First-principles data

We ran PBEsol on the (110) surface plane of AuSnBi (F-43m) (7.2 Å film) and found that its density of states within about 0.2 eV of the Fermi level is 0.342 states/eV per atom.
When MgCd3S2Se2 (R3m) is calculated with r2SCAN, the lattice constant a is 4.206 Å and the lattice constant c is 41.37 Å.
We ran HISS on a neutral interstitial B atom in Au3In4 (C2/m) (28-atom cell) and found that its density of states within about 0.4 eV of the Fermi level is 0.289 states/eV per atom.
We ran PBEsol+DMFT on Ni3Ag3Al2 (Pmm2) and found that its largest lasting moment of a d shell in the paramagnet is 0.149 μB, its largest instantaneous moment of a d shell is 0.986 μB and its mass enhancement of the quasiparticles is 1.476.
When a neutral interstitial F atom in Mo4SSe2Te5 (P3m1) (36-atom cell, from the pure elements) is calculated with LDA (remark: doubtful: it includes the strain energy of another functional's geometry), the defect formation energy is -1.41 eV.
When a neutral La vacancy (18-fold site) in LaPdNi3B (P6/mmm) (36-atom cell) is calculated with HSE12, the density of states within about 0.4 eV of the Fermi level is 0.206 states/eV per atom.
When HfTa4C2N2 (C2/m) is calculated with vdW-DF-cx (remark: doubtful: it includes the strain energy of another functional's geometry), the energy of mixing from HfTa4N4 and HfTa4C4 in the I4/m structure is 0.543 meV/atom.
When the (100) surface plane of YScSi (I4/mmm) (6.3 Å film) is calculated with SevenNet-l3i5 (machine-learned potential), the surface energy is 1.07 J/m².
When the (001) surface plane of VMo2 (C2/m) (13.1 Å film) is calculated with r²SCAN+rVV10, the work function is 4.69 eV.
When Al incorporated on the Zn sublattice in SrAgZnSi2 (I-4m2) (1 in 5) is calculated with r2SCAN, the lattice constant a is 4.321 Å, the lattice constant c is 10.51 Å, the mean distance from the doped site to its 4 nearest neighbours is 2.603 Å and the change in volume per atom is 0.320 %.
When the (100) surface plane of Fe10Si (C2/m) (14.9 Å film) is calculated with HSE12, the work function is 3.94 eV.
We ran BEEF-vdW on Cd substituting for Si in Fe2Si (P-3m1) (1 in 12) and found that its density of states within about 0.4 eV of the Fermi level is 0.742 states/eV per atom, its spin polarisation near the Fermi level is 19.94 %, its net spin moment of the cell is 23.82 μB and its largest spin moment on one atom is 2.496 μB.